Simulation summary

1. bare (0001) face of ruthenium, reaction [C4H11O3P]* + Ru(dmbd)(CO)3 → [C4H11O3P]Ru(dmbd)(CO)2* + CO (Ru(dmbd)(CO)3 = tricarbonyl(2,3-dimethylbutadiene)ruthenium) at a full inhibitor layer of butylphosphonic acid (bound by BuPO3H2 → PC4H10O3* + ½ H2; 5.7 per nm²), less one molecule per cell,, 1.57 nm² cell, gas at 10 Pa: transition-state theory on optB88-vdW//r2SCAN+rVV10 (remark: not checked against measurements; a higher saddle may lie on the way; a spectator ligand has slipped on or left its metal; the reference layer relaxed to a lower form; with estimated vibrations) Arrhenius activation energy of the reaction from the adsorbed state at 250 °C 2.75 eV, log10 of the forward rate constant from the adsorbed state (s⁻¹) at 250 °C -14.7, log10 of the backward rate constant (s⁻¹) at 250 °C 11.0, log10 γ (γ = reaction probability per collision) at 250 °C -28.3
2. a-SiO2 with a surface OH coverage of 4.1 per nm², reaction C5H9O2* + H2 → tBuCOOH + H* at a full inhibitor layer of pivalic acid (bound by tBuCOOH + OH* → C5H9O2* + H2O; 2.8 per nm²), 1.45 nm² cell, gas at 10 Pa: transition-state theory on rev-vdW-DF2//r2SCAN+rVV10 (remark: r2SCAN+rVV10 missed its lab check on layers' densities and losses; one patch of a glass that a learned potential made; the slab has a lower form) Arrhenius activation energy of the reaction from the adsorbed state at 250 °C 1.82 eV, log10 of the forward rate constant from the adsorbed state (s⁻¹) at 250 °C -7.7, log10 of the backward rate constant (s⁻¹) at 250 °C 2.0, log10 γ (γ = reaction probability per collision) at 250 °C -20.0